Computed values

TiMo3Te8 (Pmm2), neutral V_Mo defect (site 2 of 3), periodic cell with 24 atoms
functional: r2SCAN+rVV10
mean outward shift of the defect site's first shell of neighbours: -0.042 Å
largest shift of a host atom: 0.081 Å

AgAuSn (F-43m), neutral V_Au defect, periodic cell with 24 atoms
functional: r2SCAN
mean outward shift of the defect site's first shell of neighbours: -0.206 Å
largest shift of a host atom: 0.374 Å

Pt5S4Se5Te (P3m1), neutral S-on-Pt antisite (site 4 of 5), 45-atom cell
functional: r2SCAN+D3(BJ)
mean outward shift of the defect site's first shell of neighbours: 0.066 Å
largest shift of a host atom: 0.081 Å

MoPt9Cu2 (P4/mmm), neutral V_Mo defect, periodic cell with 48 atoms
functional: r2SCAN
mean outward shift of the defect site's first shell of neighbours: -0.016 Å
largest shift of a host atom: 0.030 Å

Ag8Cu (P-31m), neutral V_Ag defect (next to 9 Ag and 3 Cu), periodic cell with 27 atoms
functional: r2SCAN
mean outward shift of the defect site's first shell of neighbours: -0.035 Å
largest shift of a host atom: 0.088 Å

ZnGa2GeO6 (P-3m1), neutral Ge_Ga defect, periodic cell with 40 atoms
functional: r2SCAN
mean outward shift of the defect site's first shell of neighbours: -0.057 Å
largest shift of a host atom: 0.099 Å

Ca2Mg3Zn (R-3m), neutral Zn_Mg defect, periodic cell with 24 atoms
functional: r2SCAN
mean outward shift of the defect site's first shell of neighbours: -0.075 Å
largest shift of a host atom: 0.084 Å

La2ScZrAs4 (P2/m), neutral V_La defect (site 1 of 2), periodic cell with 32 atoms
functional: r2SCAN
mean outward shift of the defect site's first shell of neighbours: 0.004 Å
largest shift of a host atom: 0.087 Å